Crystal & Space group & System & Theory & Result \\
\hline
I-Cu2WS4 & - & - & HSE06+D3 & ΔEf -0.40 eV atom⁻¹ \\
(0001) CsCo3S4 surface & P6/mmm & slab: large & r²SCAN & ΔE_OH* (r2SCAN) 0.56 eV; ΔE_OOH* (r2SCAN) 4.12 eV; r2SCAN adsorption energy difference (OH minus OOH) -3.56 eV \\
TaW3Ir4Pt4 & Amm2 & (011) surface & r²SCAN & surface energy per unit area 2.69 J m⁻² \\
Zr2Ti2N3 & R-3m & - & r²SCAN & magnetic moment 0.00 μB/atom \\
CsAuTlIn3 & P4/mmm & - & r2SCAN+rVV10 & ΔEf -0.25 eV atom⁻¹ \\
W3Te2Se4 & C2/m & - & r2SCAN+rVV10 & bulk modulus 45 GPa \\
Nb7MoCo8Sn8 & F-43m & - & r²SCAN & mean atomic volume 17.3 A^3/atom \\
CdGaSbS & R3m & - & r2SCAN+rVV10 & ΔEf -0.48 eV atom⁻¹ \\
(001) Ir2GeSb surface & P21/m & - & r²SCAN & surface energy per unit area 1.18 J m⁻² \\
Cs3TiS3 & P-1 & - & r²SCAN & bulk modulus 18 GPa \\
Li6InN3 & P-1 & - & HSE06 & calculated smallest valence-to-conduction band separation at the same k-point 2.46 eV \\
Ta10C9 & R-3m & - & r²SCAN & ρ_calc 14.52 g/cm^3; decomposition energy ΔEd (compound minus competing phases) 9 meV per atom; cohesive energy 8.49 eV atom⁻¹; DOS at EF 0.26 per eV per atom \\